{"compound": "a bilayer of GaSe-type Ga2SSe (S-Ga-Ga-Se from the bottom) in AbbA BccB stacking", "system": "sites lettered from the bottom, anions in capitals", "method": "r2SCAN+rVV10", "vertical distance between the nearest atomic planes of adjacent layers [angstrom]": 3.249, "rigid-layer shear mode frequency [1/cm]": 14.4, "interlayer breathing mode frequency in the rigid-layer approximation [1/cm]": 26.3}
{"compound": "a parallel bilayer of GaSe-type GaTe in AbbA BccB stacking", "system": "sites lettered from the bottom, anions in capitals", "method": "DFT (LDA)", "remark": "not checked against measurements", "vertical distance between the nearest atomic planes of adjacent layers [angstrom]": 3.280, "dipole potential step (upper vacuum relative to lower vacuum) [mV]": -60.6, "rigid-layer shear mode frequency [1/cm]": 14.1, "interlayer breathing mode frequency in the rigid-layer approximation [1/cm]": 22.3, "electrostatic potential offset Δφ of the upper layer relative to the lower (averaged over atomic positions) [mV]": -63.8}